Computed values

Calculations on pyrite FeS2 (Pa-3) with r2SCAN yield an E_form of -0.51 eV/atom. In the lab, it shows a formation enthalpy of -172 kJ/mol, or -0.594 eV/atom (pyrite, 298 K).